| compound | symmetry | case | theory | result | observed |
|---|---|---|---|---|---|
| Mg3Se2Te | Cm, no. 8 | - | SevenNet-0 (machine-learned potential) | GH 15.67 GPa; Hill-averaged Young's modulus 41.57 GPa; c11 65.86 GPa; c12 29.32 GPa; c13 24.95 GPa; c33 69.85 GPa | - |
| Ti2FeIr2PdZnGa | I212121, no. 24 | - | vdW-DF-cx | net magnetization 0.0 μ_B/atom | - |
| Co5Pd3 | P3m1, no. 156 | - | LDA | calculated bandgap 0.0 eV | - |
| BaTiO3 | C2/m, no. 12 | (100) slab, thickness t = 12.9 Å | optPBE-vdW | conduction band minimum below the vacuum level 1.8 eV | BaTiO3 (phase not stated): electron affinity 3.82 eV (conduction band minimum relative to vacuum) |
| ZrAu2Al | Fm-3m, no. 225 | (110) slab, thickness t = 7.0 Å | HSEsol | electronic density of states near the Fermi level (within about 0.2 eV) 0.607 states/eV per atom | - |
| ZrCu7Al5 | C2, no. 5 | neutral antisite Cu on the Al sublattice (next to 4 Al, 6 Cu and 2 Zr), simulation box of 26 atoms | PBEsol | electronic density of states near the Fermi level (within about 0.4 eV) 0.366 states/eV per atom | - |
| Ti3Ru | Immm, no. 71 | (010) slab, thickness t = 4.4 Å | HSEsol | electron work function 4.3 eV | - |
| VPd | P4/nmm, no. 129 | - | BEEF-vdW | atomic volume 15 Å^3/atom | - |